First-principles data

formula  symmetry  case  method  remark  defect formation energy [eV]
Cd3Zn3SSe5  P1  neutral sulfur interstitial (S_i), 24-atom supercell, elemental reference states  HSE06  -  1.69
Mg9AgIn2  P4/mmm  neutral Ag vacancy, 48-atom cell, from the pure elements  PBEsol  -  1.23
Ni3Sn4  R-3m  neutral vacancy on the tin sublattice (V_Sn) (10-fold site), Sn-rich environment, 28 atoms per supercell  r2SCAN+SOC  doubtful: it includes the strain energy of another functional's geometry  1.39
Hf3ZrS5Se3  P3m1  neutral sulfur-on-selenium antisite defect (S_Se) (site 3 of 3), 36-atom supercell, elemental reference states  MACE-MPA-0+D3(BJ) (machine-learned potential)  -  -0.54
Si7GeSn6  Imm2  neutral Sn vacancy (site 2 of 6), 28-atom cell, from the pure elements  PBEsol  doubtful: a reported test of magnetic order or of stability may not show what is said of it  1.73
Zr5Sb3  P63/mcm  neutral antimony-on-zirconium antisite defect (Sb_Zr) (8-fold site), Sb-rich environment, 48 atoms per supercell  PBEsol  -  1.18
Mg2Ge  P31m  neutral hydrogen interstitial defect (H_i), Ge-rich environment, 27 atoms per supercell  MACE-MPA-0 (machine-learned potential)  -  0.44
Bi2S2Se  -  neutral Bi vacancy in a sheet, 35-atom cell, from the pure elements  PBEsol  -  4.05
NaAlPO4F  C2/c  neutral Al-on-P antisite, 48-atom cell, from the pure elements  r2SCAN+rVV10  -  4.79
CdTiTeO6  P312  neutral oxygen interstitial (O_i), 27-atom supercell, elemental reference states  r2SCAN+rVV10  -  1.82
Ge2Bi2STe4  R3m  neutral Bi-on-Ge antisite (next to 3 S), 36-atom cell, from the pure elements  optB88-vdW  doubtful: it includes the strain energy of another functional's geometry  0.18
ScIn2Hf4N7  C2/m  neutral vacancy on the indium sublattice (V_In), 28-atom supercell, elemental reference states  MACE-MPA-0 (machine-learned potential)  -  -3.17